Calculated properties

Within HSE06, SrAg2GeS4 [I-42m] is found to have a formation energy of -0.9 eV atom⁻¹.